Computed values

Within r2SCAN+rVV10, MnRh (Pm-3m, No. 221) (remark: doubtful: it includes the strain energy of another functional's geometry) is found to have a formation enthalpy of -0.42 eV/atom. Within PBEsol, K2AgInCl6 (Fm-3m, No. 225) is found to have a formation enthalpy of -1.36 eV/atom. SrRuO3 (I4/mcm) was studied in PBE, where its formation enthalpy equals -1.80 eV/atom. Zr2TaTiSi8 (C222, No. 21) was studied in PBEsol, where its formation enthalpy equals -0.63 eV/atom. Within PBEsol, FeCo2 (P-3m1, No. 164) is found to have a formation enthalpy of 0.05 eV/atom. Within revPBE+D3(BJ), a 2D form of Ga3TeSe2 (remark: doubtful: it includes the strain energy of another functional's geometry) is found to have a formation enthalpy of -0.38 eV/atom. Ge3Sn2SiN8 (C2, No. 5) was studied in PBEsol, where its formation enthalpy equals -0.15 eV/atom. CoPdSi2 (P21, No. 4) was studied in PBEsol (remark: doubtful: it includes the strain energy of another functional's geometry), where its formation enthalpy equals -0.52 eV/atom. Pb2SnO3 (P21/m, No. 11) was studied in LDA, where its formation enthalpy equals -1.40 eV/atom. Within LDA, Mg3ZnS3Te (Amm2) is found to have a formation enthalpy of -1.13 eV/atom. Within PBEsol, Mg2ZnCd3SSe5 (P3m1, No. 156) (remark: doubtful: it includes the strain energy of another functional's geometry) is found to have a formation enthalpy of -0.77 eV/atom. MgZnBi4O12 (Pm) was studied in PBE (remark: doubtful: it includes the strain energy of another functional's geometry), where its formation enthalpy equals -0.97 eV/atom. Within MACE-MPA-0+D3(BJ) (machine-learned potential), HfZr2TiS8 (C222, No. 21) is found to have a formation enthalpy of -1.45 eV/atom. Within PET-OMAD-S (machine-learned potential), lithium zirconium nitride (P-3m1, No. 164) is found to have a formation enthalpy of -1.26 eV/atom. WMoSi4 (Cmme, No. 67) was studied in WC (remark: doubtful: it includes the strain energy of another functional's geometry), where its formation enthalpy equals -0.49 eV/atom. Within vdW-DF-cx, AgCuIn4 (I422) (remark: doubtful: it includes the strain energy of another functional's geometry) is found to have a formation enthalpy of 0.02 eV/atom. Within LDA, Ba2Sn (Pnma, No. 62) (remark: doubtful: it includes the strain energy of another functional's geometry) is found to have a formation enthalpy of -0.62 eV/atom. Within r2SCAN, C40 tantalum disilicide (P6422, No. 181) (remark: doubtful: it includes the strain energy of another functional's geometry) is found to have a formation enthalpy of -0.45 eV/atom. Measurements on TaSi2 (P6422) find a formation enthalpy of -27.9 kcal/mol (298 K). A 2D form of indium monotelluride (R3m, No. 160) (layer count 1) was studied in vdW-DF-cx, where its formation enthalpy equals -0.23 eV/atom. Within PBEsol, Ni2CdO4 (I41/a, No. 88) is found to have a formation enthalpy of -0.89 eV/atom. LaYLuScO6 (R3) was studied in r2SCAN, where its formation enthalpy equals -3.77 eV/atom. Within RPBE, Hf3Ge3N8 (Imm2, No. 44) (remark: doubtful: it includes the strain energy of another functional's geometry) is found to have a formation enthalpy of -0.64 eV/atom. Within r2SCAN, HfSiC2 (P3m1, No. 156) is found to have a formation enthalpy of -0.20 eV/atom. SiH (P-3m1, No. 164) was studied in LDA, where its formation enthalpy equals 0.01 eV/atom.